Calculated properties

Formula & Symmetry & System & Functional & Remark & Result \\
\hline
Ba2ZrMoO6 & Fm-3m & -3.6% uniaxial strain along [111] & PW91 & doubtful & largest local magnetic moment (spin contribution) 0.418 μ_B \\
BeGeP$_{2}$ & R3m, #160 & - & GGA-PBE & - & volume 17.9 Å³ per atom \\
CoPtNi$_{2}$ & Pmmm, #47 & - & WC & - & D(E) averaged from about 0.2 eV below to about 0.2 eV above E$_{F}$ 1.240 states/eV per atom; mean Fermi velocity ⟨v$_{F}$⟩ 2.567 10⁵ m/s; spin polarization near E$_{F}$ -69.51 %; largest local magnetic moment (spin contribution) 1.836 μ_B \\
AgCuAl & R3m & - & r²SCAN & - & D(E) averaged from about 0.2 eV below to about 0.2 eV above E$_{F}$ 0.293 states/eV per atom; mean Fermi velocity ⟨v$_{F}$⟩ 9.390 10⁵ m/s \\
InGa3S4 & P3m1 & - & PET-OMat-S+D3(BJ) (machine-learned potential) & - & formation enthalpy -0.67 eV atom⁻¹ \\
Cu$_{4}$Sn$_{4}$AsP$_{3}$ & P$\bar{4}$3m, #215 & - & MACE-MPA-0 (machine-learned potential) & - & volume 21.5 Å³ per atom \\
KNa$_{4}$CrO$_{4}$ & Pmn2$_{1}$, #31 & - & PBE+U & - & formation enthalpy -1.67 eV atom⁻¹ \\
SnSiGe$_{2}$ & R3m, #160 & +0.8% biaxial strain parallel to (0001) & MACE-MPA-0 (machine-learned potential) & - & volume 25.5 Å³ per atom \\
InNbO$_{4}$ & Cmmm, #65 & - & GGA-PBEsol & - & mass per unit volume 6.099 g/cm³; average nearest-neighbor distance ⟨d$_{NN}$⟩ 2.001 Å; cell parameter a 6.763 Å; b 6.979 Å; unit cell dimension c 3.135 Å; ⟨d$_{NN}$⟩ (In site, 6-fold coordination) 2.155 Å \\
NaCaP & P$\bar{6}$2m, #189 & - & r²SCAN & - & formation enthalpy -0.97 eV atom⁻¹ \\
Tl$_{2}$Ga$_{2}$SeTe$_{3}$ & Cmcm, #63 & - & GGA-PBEsol & doubtful: the gap is so narrow that the bands may be inverted & hole effective mass (harmonic mean over directions) 0.383 m_0 \\
Ga2TeSe & P-6m2 & +2% uniaxial strain along [11-20], other dimensions held & PBE+D3(BJ) & - & average nearest-neighbor distance ⟨d$_{NN}$⟩ 2.517 Å; shortest Se–neighbor distance in the first coordination shell 2.527 Å; first-shell Se bond distance (max.) 2.543 Å \\
InBN2 & P-6m2 & - & DFT-LDA & - & formation enthalpy 0.79 eV atom⁻¹ \\
Cu$_{2}$GaBS$_{4}$ & I$\bar{4}$, #82 & - & PET-OMAD-S (machine-learned potential) & - & formation enthalpy -0.51 eV atom⁻¹ \\
Ga$_{4}$TeSe$_{3}$ & P3m1, #156 & - & PET-OMat-S+D3(BJ) (machine-learned potential) & - & lowest optical phonon frequency at Γ (imaginary shown as negative) 19.06 1/cm \\
MnGaGe & P4/nmm, #129 & +0.5% biaxial strain parallel to (100) & PET-OMat-S (machine-learned potential) & - & elastic strain energy 0.338 meV per atom; mean in-plane normal stress in the tension-positive convention 0.722 GPa \\